Within r2SCAN, a Ga atom (bonded to 4 O; 3.30 Å from the defect) at interstitial H (charge -1; as a hydroxyl; nearest metals Ga at 2.5 Å, Zn at 2.6 Å, Ga at 2.7 Å, Zn at 2.7 Å and Zn at 2.7 Å) in amorphous Ga-Zn oxide (Ga:Zn = 1:2) (remark: not checked against measurements; a learned potential made the glass; metals trap two of the electrons, and in HSE06 such forms are almost never as stable as charge +1; without the cell's charged background, about 0.2 eV higher per unit of positive charge; with the core hole its sign may differ) is found to have a Ga 1s BE shift (initial state only) vs. mean Ga BE of the defect-free film of 0.36 eV and a Ga 1s binding energy shift without final-state effects, relative to the same atom in the absence of the defect of -0.21 eV.
interphase-boundary diffusion of C along the coincidence-matched Rh(111)/Ti(0001) interface (16:13 coincidence cell, rotation angle 13.9°, Ti strained by 1.6% and 1.6%) was studied in PBEsol (remark: the same calculation in r2SCAN missed its lab check; an idealized interface; the defect probably lies lower away from the interface), where its activation energy for migration of interstitial C along [-101] equals 0.72 eV and its activation energy for migration of interstitial C along [1-21] equals 0.72 eV.
A surface Hf atom (bonded to 5 O, and to F of the adsorbate; 0.9 Å below the adsorbate-free surface's top heavy atom; Hf-O 2.01 to 2.19 Å, Hf-adsorbate F 2.12 Å) beside reacted hexafluorobutadiene (split into C4F4 (on Hf and O) and 2 × F (on Hf)) on bare monoclinic HfO2(001) (coverage 0.95 per nm²) was studied in r2SCAN on r2SCAN+rVV10 geometries (remark: the surface is metastable, as it has a lower form; other products may be lower), where its Bader charge on Hf in the ground state equals 2.65 e and its Bader charge of Hf with the core hole (hole charge included) equals 2.80 e.
Within r2SCAN+rVV10, a single W adatom on Pt(111) under 1.5% of biaxial compression (remark: the program warned about an electronic state) is found to have a distance to the closest Pt atom at the energetically most favorable site of 2.32 Å, a Δz from the clean surface's topmost atom, at the most stable binding site of 1.65 Å, a net Bader charge at the lowest-energy adsorption site of 1.09 e and an absolute Hirshfeld spin moment of the adatom at its most stable site of 0.00 Bohr magnetons.
The point defect Cr_i in gamma-InSe was studied in r2SCAN+rVV10 (remark: a lower state may be missing), where its no. of unpaired e⁻ (charge +2) equals 4, its no. of unpaired e⁻ (charge +1) equals 5, its m_loc(Cr), q = +2, PAW-sphere projection equals 3.46 Bohr magnetons and its m_loc(Cr), q = +1, PAW-sphere projection equals 3.77 Bohr magnetons.
Within HSE06 (partly with r2SCAN force constants) + T-matrix, the point defect Pd_Al in w-AlN (charge state -3) (remark: not checked against measurements; the defect's scattering is probably a little low; a charged defect's resonance can depend on the cell's size; from a small supercell, whose images affect the defect strongly; rough, as an atom is too loosely held to be harmonic) is found to have a minimum resonant phonon-scattering frequency, sharp or broad, from the phase shifts δ(ω) of 1.3 THz.
Within r2SCAN, an ordered alloy with Al on 1 of 16 Ru sites in Ru [P63/mmc] (neutral Ru15Al cell of symmetry P-6m2, in tension along [0001], other stresses relaxed) (remark: run without spin, though a magnetic state lies lower at the highest stress) is found to have a separation of the neighboring ruthenium atoms pulled apart most under tensile loading to 12.5% strain of 3.015 Å, a separation of the neighboring ruthenium atoms pulled apart most under tensile loading to 15% strain of 3.111 Å and a separation of the neighboring ruthenium atoms pulled apart most under tensile loading to 17.5% strain of 3.200 Å.
C on B's site next to a vacancy of B in BN [F-43m] (charge -1, spin 1/2, about Cs symmetry, nucleus: N with 4 B at 1.56 to 1.59 Å, 2.44 Å from the atom with the most spin, mean of 2 alike) was studied in HSE06, where its l = 1 component of the spin population in the atom's PAW sphere equals 0.031 electrons.
A Hf atom (bonded to 5 O at 2.00 to 2.29 Å and 1 Hf at 3.79 Å; 2.0 Å from the defect's centre; 5.5 Å into the amorphous HfO2 from the interface) at an O vacancy (charge 0; 4.2 Å into the amorphous HfO2 from the interface) in a stack of monolayer WS2 capped with amorphous HfO2 was studied in HSE06 on HSE06+D3(BJ) geometries (remark: one small model of the interface), where its q_IAO(Hf) in the ground state equals 1.25 e.
A knocked-on arsenic atom in GaInAs2 (CuAu-ordered zinc blende structure, bonded to 2 Ga and 2 In, 144-atom cell at 0 K, kicked along [1 -0.15 -0.7], 42° from pointing at a bonded neighbour, on a line that passes 1.1 Å from the As atom 4.2 Å ahead, one trajectory after a recoil of 15.7 eV) was studied in r2SCAN molecular dynamics, where its recoil atom displacement after 61.71 fs equals 2.97 Å, its recoil atom displacement after 89.68 fs equals 3.59 Å, its recoil atom displacement after 133.34 fs equals 4.20 Å, its recoil atom displacement after 200.84 fs equals 4.72 Å, its recoil atom displacement after 304.04 fs equals 5.10 Å and its recoil atom displacement after 451.29 fs equals 4.97 Å.
Within r2SCAN+rVV10, a gain peak (mostly the C-H stretch of CH bonded to two C and W) in the infrared difference spectrum (after less before, reacting groups only, field normal to the surface, 20 cm-1 line width) of the step aniline → NHPh* + H* (aniline dissociates at a bond to H) on clean (110) surface of tungsten (1.1 nm² surface cell) (remark: such values missed their lab check in r2SCAN+rVV10; the product may have lower forms) is found to have a wave number (harmonic) of 3112 1/cm.
Mo-site-doped 2H-MoS2 (P63/mmc) with an atomic ratio Ru/(Mo + Ru) of 4.17% (7.7×10²⁰ cm⁻³) (bulk, neutral dopants in a periodic supercell, pristine r2SCAN+rVV10 lattice constants, C2v site symmetry, SOC neglected) was studied in LAK on r2SCAN+rVV10 geometries (remark: not checked against measurements; another form is close in energy, and other methods may prefer it), where its doping-induced shift of the lowest level of the split conduction band edge equals -0.174 eV, its Bloch spectral weight of the lowest-lying level of the split CB edge equals 12 %, its energy shift on doping of the second-lowest component of the split conduction band minimum equals 0.020 eV, its spectral weight of the second-lowest level formed by splitting of the conduction band edge E_c equals 63 %, its energy shift due to doping of the third-lowest-lying level of the split conduction band bottom equals 0.125 eV and its weight of the third-lowest level split from the CBM equals 9 %.
Within HISS, interstitial H near the interface of HfO2 on Ge(001) (0.2 Å into the Ge from interface 1, the upper (001) face of Ge against HfO2, bonded to 1 O at charge +1, bonded to 1 O at charge -1) (remark: one site in one model; one charge is only metastable; includes a wider rearrangement of the stack; its rebonding leaves an atom further out short of a bond; the same calculation in HSE06 missed its lab check) is found to have a thermodynamic transition level ε(+1/0) relative to the Ge valence band maximum of 3.45 eV.
An N atom (in C9H17N2O3Zr; bonded to 2 C and Zr, and to Zr of the surface; one of 2 alike) of the adsorbed product of the step O-Zr(C5H5)(NMe2)2* + O3 → O-Zr(C5H5)(NMe2)(NMeCH2-OOOH)* (earlier: ZrCp(NMe2)3 binds at O-H and loses NMe2 as HNMe2) on monoclinic ZrO2(-111) hydroxylated to 4.5 bridged OH groups/nm² (θ = 0.75 nm⁻²) was studied in r2SCAN+rVV10 (remark: the product may have lower forms), where its d_min(N–C) equals 1.43 Å, its N-C bond length (max) equals 1.47 Å, its N-Zr bond distance equals 2.34 Å, its distance from adsorbate N to the bonded surface Zr atom equals 2.43 Å and its height relative to the topmost heavy atom of the surface before adsorption equals 0.9 Å.
Within r2SCAN, a free-standing [100] NW (diameter 0.47 nm) of Ni2Si [Pnma, no. 62] (8 atoms per unit cell, composition Ni5Si3) (remark: magnetic here, unlike the bulk, perhaps spuriously) is found to have an average relaxation-induced bond strain with respect to the ideal as-cut geometry of -2.2 % and a maximum wire width measured from nucleus to nucleus of 3.3 Å.
Within r2SCAN, a Zn atom (bonded to 4 O; 3.30 Å from the defect) at an O vacancy holding two H (charge 0; as two H on metals; the missing O was bonded to 1 Ga and 2 Zn; nearest metals Ga at 1.9 Å, Zn at 1.9 Å, Zn at 2.1 Å, Zn at 3.1 Å and Ga at 3.3 Å) in amorphous In-Ga-Zn oxide (In:Ga:Zn = 1:1:2) (remark: such values missed their lab check; a learned potential made the glass; the sign means little, as η is near 1) is found to have an electric quadrupole interaction constant C_Q(⁶⁷Zn) of 12.0 MHz and a quadrupole asymmetry parameter η of 0.90.
Within r2SCAN, the point defect Pt_Zr in ZrB2 [P6/mmm, no. 191] (rich limits from the elemental reference phases or the onset of spontaneous vacancy formation, neglecting secondary compound phases) (remark: not checked against measurements; may not be converged with the cell's size) is found to have a dissolution energy of Pt from bulk Pt (Zr-rich) of 5.56 eV and a dissolution energy of Pt from bulk Pt (B-rich) of 2.36 eV.
An O atom (bonded to 4 In; 3.81 Å from the defect) at interstitial H (charge +1; as a hydroxyl; nearest metals Zn at 2.4 Å, Zn at 2.6 Å, In at 2.7 Å, In at 2.9 Å and In at 2.9 Å) in a-InZnO (In:Zn = 2:1) was studied in r2SCAN (remark: not checked against measurements; a learned potential made the glass; without the cell's charged background, about 0.2 eV higher per unit of positive charge; with the core hole its sign may differ), where its O 1s BE shift (initial state only) vs. mean O BE of the defect-free film equals 0.20 eV and its O 1s binding energy shift without final-state effects, relative to the same atom in the absence of the defect equals 0.05 eV.
N on O's site next to Sc on Hf's site in HfZrO4 [Pc] (polar orthorhombic phase, Hf and Zr in alternate (001) planes, charge 0, on the O site with 2 Hf at 2.04 to 2.13 Å and 1 Zr at 2.17 Å) was studied in r2SCAN, where its Bader effective charge of an individual O atom at a distance of 4.0 Å from the defect center equals -1.32 e, its Bader effective charge of an individual O atom at a distance of 4.2 Å from the defect center equals -1.35 e and its Bader effective charge of an individual O atom at a distance of 4.8 Å from the defect center equals -1.34 e.
Within r2SCAN+rVV10, the band of the Si-O stretch of OH bonded to Si (mixed with the bend of OH bonded to Si; motion of the slab's own bonds; the lower in wavenumber of 2 such; 2 modes per cell) at the reacting site after the step O-H* + HfCp2Me2 → O-Hf(C5H5)2Me* + CH4 on α-cristobalite SiO2(101) with 4.9 single silanols per nm² (1.6 nm² cell) (remark: such values missed their lab check in r2SCAN+rVV10; the product may have lower forms) is found to have a harmonic freq. (intensity-weighted avg.) of 898 1/cm and a harmonic wavenumber after deuteration (H → D) of 852 1/cm.
Within DD-PBE0 on HSE06 geometries, the F_O–Zn_Ga pair in beta-Ga2O3 [C2/m, no. 12] (charge +1, spin 1/2, on the Ga site with 4 O at a mean 1.84 Å and the O site with 3 Ga at a mean 1.91 Å, about C1 symmetry, nucleus: Zn with 3 O at 1.86 to 1.96 Å and 1 F at 2.02 Å, part of the defect, 1.96 Å from the atom with the most spin) (remark: the isotropic part lacks core polarization) is found to have a ⁶⁷Zn isotropic hyperfine interaction A_iso of -11.6 MHz and a ⁶⁷Zn anisotropic hyperfine constant b (A∥ = a + 2b) of -0.99 MHz.
Within HSE06 on r2SCAN geometries, a Zn atom (bonded to 4 O; 2.77 Å from the defect) at an O vacancy (charge +2; the missing O was bonded to 1 In and 2 Ga; nearest metals Ga at 2.0 Å, In at 2.6 Å, Zn at 2.8 Å, Ga at 2.8 Å and Ga at 3.2 Å) in amorphous InGaZnO4 of low density (5.24 g/cm³) (remark: such values missed their lab check; a learned potential made the glass; includes a lasting rearrangement of the glass) is found to have an electric quadrupole interaction constant C_Q(⁶⁷Zn) of -37.5 MHz.
An O atom (bonded to 2 Ga and 1 Zn; to 2 Ga without the defect; 3.38 Å from the defect) at an O vacancy (charge +2; the missing O was bonded to 2 Ga and 1 Zn; nearest metals Ga at 2.0 Å, Ga at 2.4 Å, Zn at 2.9 Å, Ga at 3.0 Å and Zn at 3.7 Å) in a-GaZnO (Ga:Zn = 2:1) was studied in HSE06 on r2SCAN geometries (remark: such values missed their lab check; a learned potential made the glass; includes a lasting rearrangement of the glass), where its ¹⁷O quadrupolar coupling constant C_Q equals 4.12 MHz.
The S_C–S_C pair in cubic diamond (C) (charge -1, spin 1/2, about Cs symmetry, nucleus: C with 3 C at 1.52 to 1.55 Å and 1 S at 2.10 Å, 2.1 Å from the atom with the most spin) was studied in DD-PBE0 on HSE06 geometries, where its carbon-13 contact hyperfine coupling equals 79.2 MHz, its anisotropic ¹³C HFC A_aniso (A∥ = A_iso + 2A_aniso) equals 12.5 MHz and its ∫(ρ↑ − ρ↓) dV over the atom's Voronoi cell equals 0.106 electrons.